{"formula": "ZnSiN2", "sg": "#160", "xc": "RPBE", "formation energy [eV/atom]": -0.32}
{"formula": "TiNbCAl", "sg": "R3m", "xc": "PET-MAD-S 1.6 (machine-learned potential)", "formation energy [eV/atom]": -0.71}
{"formula": "CaMgTi2P4", "sg": "P4/mmm", "xc": "WC", "remark": "doubtful: it includes the strain energy of another functional's geometry", "formation energy [eV/atom]": -0.78}
{"formula": "Mg2Na2CO", "sg": "#160", "xc": "SevenNet-0 (machine-learned potential)", "formation energy [eV/atom]": -0.25}
{"formula": "FeB-type TiSi", "sg": "Pnma", "xc": "PET-OMAD-S (machine-learned potential)", "formation energy [eV/atom]": -0.86, "observed": "formation enthalpy -159 kJ/mol"}
{"formula": "NbFePb2O6", "sg": "#25", "case": "spins ferromagnetic", "xc": "RPBE", "remark": "doubtful: it includes the strain energy of another functional's geometry", "formation energy [eV/atom]": -1.52}
{"formula": "Y2GeSiO7", "sg": "#8", "xc": "r2SCAN", "remark": "doubtful: it includes the strain energy of another functional's geometry", "formation energy [eV/atom]": -3.14}
{"formula": "SiGe5", "sg": "#119", "xc": "PET-MAD-S 1.6 (machine-learned potential)", "formation energy [eV/atom]": 0.00}
{"formula": "ordered Mg0.25Zn0.75Se", "sg": "#8", "xc": "PBE", "formation energy [eV/atom]": -0.83}
{"formula": "AlMg14Sb", "sg": "#187", "xc": "PBEsol", "formation energy [eV/atom]": -0.03}
{"formula": "LuLaO3", "sg": "#167", "xc": "PBEsol", "remark": "doubtful: it includes the strain energy of another functional's geometry", "formation energy [eV/atom]": -3.49}
{"formula": "Sc2InN3", "sg": "C2/m", "case": "C2/m order with 44% unlike pairs", "xc": "PBEsol", "remark": "doubtful: it includes the strain energy of another functional's geometry", "formation energy [eV/atom]": -1.32}
{"formula": "rutile HfO2", "xc": "MS2", "remark": "doubtful: it includes the strain energy of another functional's geometry", "formation energy [eV/atom]": -3.66, "observed": "HfO2 (monoclinic, P21/c): formation enthalpy -1144.7 kJ/mol, or -3.9547 eV/atom (298 K)"}
{"formula": "Sn2GeGa5", "sg": "#156", "xc": "r2SCAN", "formation energy [eV/atom]": 0.14}
{"formula": "RuLaSi3", "sg": "#107", "xc": "PBE", "formation energy [eV/atom]": -0.71}
{"formula": "cubic GeSe", "xc": "PBE", "formation energy [eV/atom]": -0.21, "observed": "GeSe (Pnma): formation enthalpy -50.3 kJ/mol (298.15 K)"}
{"formula": "Al3Ga3NP5", "sg": "#8", "xc": "PBEsol", "remark": "doubtful: it includes the strain energy of another functional's geometry", "formation energy [eV/atom]": -0.44}
{"formula": "V3Mn3YGe6", "sg": "#183", "xc": "r2SCAN", "remark": "doubtful", "formation energy [eV/atom]": -0.38}
{"formula": "Sc2Se2Te", "sg": "R3m", "xc": "SCAN", "remark": "doubtful: it includes the strain energy of another functional's geometry", "formation energy [eV/atom]": -1.66}
{"formula": "WTl6O6", "sg": "#148", "xc": "PBE", "formation energy [eV/atom]": -1.11}
{"formula": "Au2In2O3S3", "sg": "#5", "xc": "r2SCAN", "remark": "doubtful: it includes the strain energy of another functional's geometry", "formation energy [eV/atom]": -0.65}
{"formula": "YScN2", "sg": "#141", "xc": "PBE", "formation energy [eV/atom]": -1.83}
{"formula": "orthorhombic MgGeN2", "sg": "Pna21", "xc": "PET-OMat-S (machine-learned potential)", "formation energy [eV/atom]": -0.63}
{"formula": "Ag3LuBa2O6", "sg": "#123", "xc": "PW91", "remark": "doubtful: it includes the strain energy of another functional's geometry", "formation energy [eV/atom]": -1.65}
{"formula": "CuIr", "sg": "#194", "xc": "r2SCAN", "remark": "doubtful: it includes the strain energy of another functional's geometry", "formation energy [eV/atom]": 0.11}
{"formula": "TaSi5C6", "sg": "#156", "xc": "RPBE", "remark": "doubtful: it includes the strain energy of another functional's geometry", "formation energy [eV/atom]": -0.10}
{"formula": "CsKMnH6", "sg": "F-43m", "xc": "PET-OMat-S+D3(BJ) (machine-learned potential)", "formation energy [eV/atom]": -0.13}
{"formula": "Mg3SeTe2", "sg": "#119", "xc": "LDA", "formation energy [eV/atom]": -0.96}
{"formula": "PtCuCo", "sg": "#194", "xc": "MACE-MPA-0 (machine-learned potential)", "formation energy [eV/atom]": 0.10}
{"formula": "Ag6SbAsO8", "sg": "#195", "xc": "MACE-MPA-0 (machine-learned potential)", "formation energy [eV/atom]": -0.72}
{"formula": "KCdMn2F7", "sg": "Imma", "xc": "PBE+U", "formation energy [eV/atom]": -2.85}
{"formula": "K10N3Br", "sg": "#187", "xc": "revPBE+D3(BJ)", "remark": "doubtful: it includes the strain energy of another functional's geometry", "formation energy [eV/atom]": 0.13}